Computed values

Q: What does harmonic transition-state theory on optB88-vdW//rev-vdW-DF2 give for Al(CH₃)₂Br* → Al(CH₃)₂* + Br* on D0₂₃-ZrAl₃(110), Al-terminated (remark: the same calculation in rev-vdW-DF2 missed its lab check on barriers)?
A: The decadic logarithm of the forward rate coefficient in s⁻¹ at 200 °C is 11.9, the decadic logarithm of the forward rate coefficient in s⁻¹ at 300 °C is 12.0, the decadic logarithm of the forward rate coefficient in s⁻¹ at 400 °C is 12.0, the log10 kb (s⁻¹ per site, unit coverages) at 300 °C is 11.4 and the log10 of the reactive sticking probability at 300 °C is 0.0.

Q: What does r2SCAN+rVV10 give for the etch step (*C)2(*CH)CH + F2(g) → (*C)(*CH)CHF + *CF (F2 breaking the C-C back bond) on diamond(100)-(2×1), with one H on each dimer atom (1.01 nm² cell) (remark: other bonds change too)?
A: The ZPE correction to the reaction energy (separated reactants → product) is 0.08 eV.

Task: estimate the r2SCAN+rVV10 result for non-polar orthorhombic (Pbcn) HfO2 with La on 6.25% of the cation sites and compensating vacancies on 1.56% of the O sites (clamped to the polar phase's (111) plane at +1% biaxial strain, in its own lowest orientation, one quasi-random Hf30La2O63 cell).
Answer: volume/cation 35.80 Å3 and mean biaxial stress (tension positive) 0.9 GPa

Q: What does HSE06 ΔSCF on r2SCAN geometries give for an Y–Ta defect pair (YZr–TaZr) in baddeleyite (ZrO₂) (charge 0, atom: Y with 7 O at 2.16 to 2.33 Å, part of the defect) (remark: such values missed their lab check, which had only other elements)?
A: The Y 3d core-level shift with respect to Y_Zr in the -1 charge state is 0.26 eV.

Q: What does DD-r2SCAN give for a Zr–F defect pair (ZrSi–FO) in α-quartz SiO₂ (space group P3₂21) (in its lowest form at each charge) (remark: not checked against measurements)?
A: The lowest of the three principal elastic dipole components, charge +1, Fermi level pinned to the VBM (positive = lattice dilation) is -3.3 eV, the median eigenvalue of Pij for q = +1 and EF = Ev (positive = lattice expansion) is 1.6 eV and the largest principal elastic dipole component, q = +1, Fermi level referenced to and set at the VBM (positive sign for lattice dilation) is 7.6 eV.

Task: estimate the DFT (r2SCAN) result for a Si-site vacancy close to the interface of a ZrO₂/SiO₂ bilayer on Si(001) (1.7 Å into the Si from interface 1, the upper (001) face of Si against SiO2, at a site bonded to 4 Si) (remark: one site in one model; includes a wider rearrangement of the stack; the same calculation in HSE06 missed its lab check).
Answer: Fermi energy relative to the Si VBM at which charge states 0 and -1 are equally stable 0.38 eV

Task: estimate the DFT (r2SCAN) result for Si₃Ge (P-4m2) doped with bismuth to 3.8×10²⁰ cm⁻³ (3.12% of the germanium sites) (ordered alloy, periodic array of neutral dopants, at the undoped r2SCAN lattice, no spin-orbit coupling) (remark: the same calculation in HSE06 missed its lab check).
Answer: cc component of the optical mass tensor for undoped host bands rigidly filled to the same electron density 0.362 m_0 and optical effective mass for E ⊥ c (pure host, rigid bands, equal electron count) 0.479 m_0

Task: estimate the r2SCAN ΔSCF on r2SCAN+rVV10 geometries result for a C atom (in C7H5CoO2; bonded to H, 2 C and Co; one of 5 alike) of reacted CoCp(CO)2 (turned into C7H7CoNO2 (with NH2 from the slab, on Hf)) on aminated monoclinic HfO2(001), with 3.8 bridging NH2 and 3.8 bridging OH per nm² (coverage 0.95 per nm²) (remark: not checked against measurements; the surface is metastable, as it has a lower form; other products may be lower; less sure, as electrons probably drifted into a level that the hole pulls down).
Answer: core-level C 1s binding-energy shift (relative to C bonded to H, 2 C and Co in gaseous CoCp(CO)2) -1.77 eV and final-state (screening) part of the C 1s shift (relative to C bonded to H, 2 C and Co in gaseous CoCp(CO)2) -1.02 eV

Q: What does rev-vdW-DF2 give for the loss of one O atom from adsorbed PtO(CH₂CHCH₂) to the Pt(111) surface, leaving Pt(CH₂CHCH₂)* and O* (remark: this method puts whole depositions too far uphill)?
A: The reaction energy with each species adsorbed separately is -0.51 eV.

Task: estimate the HSE06+D3(BJ) result for interstitially incorporated H close to where an amorphous SiO₂ film meets a single layer of MoS₂ (0.4 Å into the monolayer MoS2 from interface 1, bonded to 1 O at charge +1, bonded to 1 S at charge -1) (remark: one site in one model; this method missed its lab check).
Answer: isotropic Mo-95 hyperfine coupling constant of the atom with the largest spin density, charge state 0 39.7 MHz

Q: What does hybrid DFT (HSE06) give for Ca on Sb's site in orthorhombic Sb2Se3 (space group Pnma) (on the 4c site with 6 Se neighbours at a mean 2.95 Å) (remark: not checked against measurements)?
A: The highest stable charge q is 1 e and the lowest stable defect charge state is -1 e.

Q: What does DFT (r2SCAN) give for interstitial P in zinc-blende InP (space group F-43m) (charge -1, C2 symmetry, local vibrational mode: the 2nd highest of 4 found about its light atoms) (remark: may depend on the cell's size and k-points)?
A: The harmonic vibrational frequency is 385 cm-1.

Task: estimate the DFT (r2SCAN) result for an O atom (bonded to 4 Zn; 3.07 Å from the defect) at an O vacancy holding two H (charge 0; as two H on metals; the missing O was bonded to 4 Zn; nearest metals Zn at 1.6 Å, Zn at 2.1 Å, Zn at 2.1 Å, Zn at 2.7 Å and Zn at 3.5 Å) in amorphous oxide of Ga and Zn in the atomic ratio 1:5 (remark: such values missed their lab check; a learned potential made the glass; includes a lasting rearrangement of the glass).
Answer: oxygen-17 quadrupolar coupling C_Q -1.30 MHz and EFG asymmetry parameter η 0.77

Q: What does DFT (r2SCAN) give for an O atom (bonded to 3 Ga; 3.82 Å from the defect) at interstitial H (charge -1; as H on metal; nearest metals Ga at 1.6 Å, Zn at 1.8 Å, Ga at 3.0 Å, Ga at 3.1 Å and Ga at 3.2 Å) in amorphous oxide of Ga and Zn in the atomic ratio 2:1 (remark: such values missed their lab check; a learned potential made the glass; usually not the lowest form at this charge; includes a lasting rearrangement of the glass)?
A: The oxygen-17 quadrupolar coupling C_Q is 6.24 MHz and the EFG asymmetry parameter η is 0.48.

Task: estimate the r2SCAN+rVV10 result for B1-phase GaN with Li occupying 12.5% and Hf occupying 25% of cation sites (stress-free, one quasi-random Ga30Hf12Li6N48 cell).
Answer: volume/cation 20.86 Å3

Task: estimate the DFT (r2SCAN) result for the Si_Ru-N_i pair in Ru (space group P6₃/mmc) (96-site supercell, 4.50 Å apart, sharing 1 host neighbour, N beside 6 Ru).
Answer: minimum N-Ru distance 1.99 Å